HSE06+BSE run on BaN3Cl (P21/m) finished: EB of the lowest-lying direct exciton = 2.536 eV, R(589 nm) = 10.02 %, refractive index n (λ = 589 nm) = 1.927
HSE06+BSE run on Ca2V2O7 (calcium vanadium oxide) (C2/m) finished: EB of the lowest-lying direct exciton = 2.321 eV, lowest bright exciton energy = 3.208 eV, index of refraction at 589 nm (excitons included) = 1.967
G0W0+BSE run on SiC2N4 (Pn-3m) finished: EB of the lowest-lying direct exciton = 2.096 eV, index of refraction at 589 nm (excitons included) = 1.726
HSE06+BSE run on NaHS (R3m), (11-20) slab, 6.6 Å slab finished: EB of the lowest-lying direct exciton = 1.403 eV, lowest bright exciton energy = 2.830 eV
G0W0+BSE run on CaCdI4 (calcium cadmium iodide) (C2/m), two-dimensional structure, thickness 1 layer finished: EB of the lowest-lying direct exciton = 1.344 eV, lowest bright exciton energy = 4.086 eV
HSE06+BSE run on Ge2SnCl4F4 (C2/m) finished: EB of the lowest-lying direct exciton = 0.940 eV
HSE06+BSE run on Sr3Al3SiGeNbO14 (P3) finished: EB of the lowest-lying direct exciton = 1.704 eV, lowest bright exciton energy = 3.962 eV, R(589 nm) = 9.456 %, refractive index n (λ = 589 nm) = 1.888
HSE06+BSE run on PdSnSe4 (palladium tin selenide) (P2/m), two-dimensional structure, thickness 1 layer finished: EB of the lowest-lying direct exciton = 0.486 eV
HSE06+BSE run on ScVO4 (scandium vanadium oxide) (Cmcm) finished: EB of the lowest-lying direct exciton = 0.963 eV, lowest bright exciton energy = 3.900 eV, strong-absorption onset (α = 10 μm⁻¹) = 3.814 eV, R(589 nm) = 13.73 %, refractive index n (λ = 589 nm) = 2.177
HSE06+BSE run on RbLiMoO4 (rubidium lithium molybdenum oxide) (P63) finished: EB of the lowest-lying direct exciton = 3.153 eV, lowest bright exciton energy = 4.205 eV, index of refraction at 589 nm (excitons included) = 1.720
HSE06+BSE run on Cd2Nb2O7 (cadmium niobium oxide) (C2/m) finished: EB of the lowest-lying direct exciton = 0.733 eV, lowest bright exciton energy = 4.089 eV, strong-absorption onset (α = 10 μm⁻¹) = 4.066 eV, R(589 nm) = 13.18 %, refractive index n (λ = 589 nm) = 2.140
G0W0+BSE run on Sr2CaAsPO8 (R3m) finished: EB of the lowest-lying direct exciton = 0.947 eV, index of refraction at 589 nm (excitons included) = 1.763